Calculated properties

[DFT-r2SCAN] CrCoKSe₃ (space group P2₁/m, monoclinic): volume per atom = 24.1 Å³ per atom
[DFT-r2SCAN] MnRbAtO₆ (space group P312, trigonal): mean atoms-in-molecules (AIM) basin volume for Rb = 27.2 Å^3, mean atoms-in-molecules (AIM) basin volume for Mn = 6.7 Å^3, mean atoms-in-molecules (AIM) basin volume for At = 12.0 Å^3, mean atoms-in-molecules (AIM) basin volume for O = 15.8 Å^3
[DFT-HSE06] SnMn₂PbO₈ (space group Cmmm, orthorhombic): theoretical smallest direct gap = 2.03 eV, theoretical SOC-corrected band gap = 1.84 eV
[r2SCAN+rVV10] GeOF₂ (space group P2₁, monoclinic): stiffness coefficient c46 = -0.5 GPa
[r2SCAN+rVV10] V2O5 (space group C2/m): stiffness coefficient c11 = 221 GPa, stiffness coefficient c12 = 124 GPa, stiffness coefficient c13 = 57.7 GPa, stiffness coefficient c22 = 266 GPa, stiffness coefficient c23 = 42.1 GPa, stiffness coefficient c33 = 48.1 GPa
[DFT-r2SCAN] ordered Zr₀.₂₅Ti₀.₇₅ (space group Cmcm, orthorhombic): Re(ε) at 633 nm = 0.08, imaginary dielectric function ε2(633 nm) = 31
[DFT-HSE06] MoIn₂CsF₈ (space group P-1, triclinic): theoretical band gap Eg = 3.57 eV
[DFT-r2SCAN] tetragonal SnP: imaginary dielectric function ε2 (interband only) at 3 eV = 22, imaginary dielectric function ε2 (interband only) at 5 eV = 10
[DFT-r2SCAN] Al₂IrTi₃C (space group Fd-3m, cubic): Ti 3d orbital occupancy per atom = 2.8, centroid of the occupied Ti 3d PDOS (EF = 0) = -1.90 eV, Ir 5d orbital occupancy per atom = 8.1, centroid of the occupied Ir 5d PDOS (EF = 0) = -3.36 eV, Al 3p orbital occupancy per atom = 2.4, centroid of the occupied Al 3p PDOS (EF = 0) = -3.31 eV
[DFT-r2SCAN] ZnCeSr₂S₅ (space group Cmc2₁, orthorhombic): me* along a = 13 m₀
[DFT-r2SCAN] Ta₂Sr₃O₈ (space group C2/c, monoclinic): stiffness coefficient c44 = 38.1 GPa, stiffness coefficient c55 = 50.3 GPa, stiffness coefficient c66 = 42.9 GPa, stiffness coefficient c15 = -21.7 GPa, stiffness coefficient c25 = 7.7 GPa, stiffness coefficient c35 = -11.6 GPa
[r2SCAN + SOC] GaInSeS₂ (space group Cmc2₁, orthorhombic): spin-orbit-induced spin splitting in the valence band = 3 meV, energy separation of the spin-split conduction bands = 0.00 meV
[DFT-r2SCAN] Zr5NbRh4 (space group P4/mmm): unscreened Drude plasma frequency ħω_p = 4.49 eV, minimum principal-axis bare plasma energy ħω_p,min = 2.64 eV, position of the lowest plasmon resonance = 11.60 eV, LSPR quality factor −ε′/ε″ (λ = 633 nm) = 0.38, absorptance averaged over the solar spectrum in the opaque limit = 37 %, visible light transmittance of a 10 nm film = 29 %
[DFT-r2SCAN] RhAsSe (space group Pca2₁, orthorhombic): electron effective mass along the c axis = 0.36 m₀, me* along a = 0.47 m₀, conduction-band effective mass along b = 0.66 m₀
[r2SCAN+rVV10] FrSeH (space group I4/m, tetragonal): volume per atom = 29.2 Å³ per atom
[r2SCAN+U] Mn₃Ag₆Cl₁₄ (space group P3, trigonal): closest Mn–Cl contact distance = 2.33 Å, closest Ag–Cl contact distance = 2.54 Å
[DFT-r2SCAN] BaPdPtGa2 (space group I-4m2): DOS at EF with SOC = 0.46 per eV per atom
[r2SCAN + SOC] Rb₄AsCl (space group I4₁/amd, tetragonal): spin-orbit-induced spin splitting in the valence band = 0.00 meV, spin-splitting coefficient αVB = 0.00 eV Å, energy separation of the spin-split conduction bands = 0.00 meV, conduction-band spin-splitting coefficient α = 0.00 eV Å
[DFT-r2SCAN] Zn₄PdMg (space group F-43m, cubic): Pd 4d orbital occupancy per atom = 9.6, centroid of the occupied Pd 4d PDOS (EF = 0) = -3.04 eV, Zn 3d orbital occupancy per atom = 10, centroid of the occupied Zn 3d PDOS (EF = 0) = -7.89 eV
[DFT-r2SCAN] GaRh₅Sc₄ (space group P4/mmm, tetragonal): unscreened plasma frequency = 2.61 eV, root-mean-square Fermi velocity = 4.20 ×10⁵ m/s, ρλ = 33.9 ×10⁻¹⁶ Ω m², minimum plasma frequency = 2.21 eV, maximum plasma energy ħω_p = 2.79 eV, resistivity × MFP along the best axis = 30.1 ×10⁻¹⁶ Ω m²
[DFT-r2SCAN] AlGa₂Cu (space group P2₁/m, monoclinic): Cu-site Vzz = -0.26 ×10²¹ V/m², (Vxx − Vyy)/Vzz at the Cu site = 0.93, size of the Cu NMR quadrupolar coupling CQ = 1.40 MHz, highest NQR transition frequency for Cu = 0.795 MHz, Ga-site Vzz = -2.64 ×10²¹ V/m², (Vxx − Vyy)/Vzz at the Ga site = 0.11
[DFT-r2SCAN] Ba5RhPd (space group C2/c): (ρλ)_max (worst transport axis) = 66.3 ×10⁻¹⁶ Ω m²
[r2SCAN+rVV10 shifted to the HSE06 gap] KRb₅Cl₆ (space group C2/m, monoclinic): RI (long-wavelength limit) = 1.54, ε_inf = 2.38, index of refraction at 589 nm = 1.56, birefringence in the long-wavelength limit = 0.000, birefringence (λ = 589 nm) = 0.000, Abbe's number = 51
[r2SCAN shifted to the HSE06 gap] ZnSnF4 (space group P1): refractive index at 589 nm approximately along c* = 1.72, refractive index n at 8° from [100] (λ = 589 nm) = 1.76, index of refraction at 589 nm along a principal axis tilted 8° from b = 1.84